Relaxed structures from a DFT study of gaseous Cu(nacnac)(C2H4); name: (N,N'-dimethyl-2,4-pentanediiminato)(ethylene)copper

They can include metastable forms and fragments. An ion may have rearranged or come apart. Learned potentials proposed many of the starting structures.

The neutral form of Cu(nacnac)(C2H4) (9 C, 1 Cu, 17 H and 2 N atoms, singlet), relaxed in ωB97X-D3(BJ):
29
pbc="F F F"
Cu -0.193 0.641 -1.11
C 2.236 0.38 2.386
C 1.175 0.146 1.327
N 1.149 0.921 0.255
C 2.151 1.972 0.142
C 0.273 -0.911 1.577
C -0.808 -1.37 0.795
C -1.586 -2.544 1.36
N -1.171 -0.853 -0.367
C -2.312 -1.441 -1.055
H 2.163 1.4 2.797
H 2.134 -0.334 3.213
H 3.246 0.277 1.96
H 3.181 1.574 0.127
H 2.091 2.703 0.969
H 2 2.525 -0.794
H 0.436 -1.45 2.511
H -1.563 -3.401 0.669
H -1.173 -2.866 2.324
H -2.645 -2.279 1.508
H -2.49 -0.906 -1.996
H -2.152 -2.505 -1.307
H -3.242 -1.379 -0.461
C 0.07 1.98 -2.577
C -1.008 1.156 -2.866
H -0.083 2.977 -2.149
H 1.053 1.796 -3.022
H -0.898 0.304 -3.545
H -2.035 1.485 -2.672

The cation of Cu(nacnac)(C2H4) (9 C, 1 Cu, 17 H and 2 N atoms, charge +1, doublet), relaxed in ωB97X-D3(BJ):
29
pbc="F F F"
Cu -0.198 0.657 -1.142
C 2.26 0.379 2.414
C 1.211 0.167 1.349
N 1.15 0.929 0.293
C 2.13 2.005 0.167
C 0.283 -0.917 1.566
C -0.84 -1.403 0.8
C -1.595 -2.574 1.382
N -1.19 -0.863 -0.333
C -2.345 -1.422 -1.03
H 2.168 1.384 2.853
H 2.173 -0.358 3.222
H 3.271 0.303 1.984
H 3.154 1.598 0.126
H 2.074 2.693 1.025
H 1.943 2.572 -0.75
H 0.46 -1.471 2.49
H -1.592 -3.424 0.682
H -1.158 -2.908 2.331
H -2.647 -2.305 1.563
H -2.533 -0.858 -1.949
H -2.17 -2.477 -1.295
H -3.247 -1.377 -0.399
C 0.085 1.98 -2.676
C -0.984 1.162 -2.961
H -0.069 2.98 -2.253
H 1.08 1.77 -3.083
H -0.864 0.282 -3.603
H -2.011 1.494 -2.772

The anion of Cu(nacnac)(C2H4) (9 C, 1 Cu, 17 H and 2 N atoms, charge -1, doublet), relaxed in ωB97X-D3(BJ):
29
pbc="F F F"
Cu 0.853 0.228 -0.895
C 0.721 -0.85 3.391
C 0.277 -0.497 1.977
N 1.178 -0.258 1.046
C 2.582 -0.339 1.411
C -1.127 -0.452 1.764
C -1.87 -0.162 0.599
C -3.381 -0.197 0.706
N -1.3 0.139 -0.584
C -2.014 0.409 -1.667
H 1.331 -0.042 3.831
H -0.143 -1.022 4.048
H 1.345 -1.76 3.399
H 2.877 -1.348 1.766
H 2.863 0.381 2.206
H 3.189 -0.109 0.525
H -1.731 -0.677 2.648
H -3.817 -0.939 0.011
H -3.698 -0.457 1.726
H -3.826 0.781 0.446
H 1.636 1.203 -4.731
H -3.113 0.408 -1.683
H -1.477 0.644 -2.587
C 1.843 0.653 -2.565
C 1.024 0.973 -3.829
H 2.527 1.509 -2.371
H 2.529 -0.191 -2.803
H 0.364 0.131 -4.109
H 0.36 1.843 -3.674
